DFT results

With r²SCAN+rVV10 with HSE06 band edges, we obtain for an interstitial H atom (H_i) in tetragonal ordered Mg0.5Cd0.5Te in I-42d (at the allowed chemical potentials that minimize its formation energy) a ΔHf (EF = E_VBM + Eg/2) of 2.11 eV.
With r²SCAN with HSE06 band edges, we obtain for the O vacancy (VO) in orthorhombic PbOHI in Pnma a zero-phonon line (ZPL) for hole capture at q = -2 of 3.25 eV, a relaxation energy for hole capture in charge state -2 of 0.67 eV, a mean phonon energy Eph for capture of a hole by the -2 charge state of 36 meV, a classical barrier for nonradiative hole capture in charge state -2 of 2.49 eV, a PL peak position for radiative hole capture by the -2 charge state of 2.58 eV and a free-to-bound emission linewidth at 300 K (hole capture in charge state -2) of 0.47 eV.